First-principles data

FeMoS4Cl [P4/nmm] by rVV10 => formation energy -0.43 eV atom⁻¹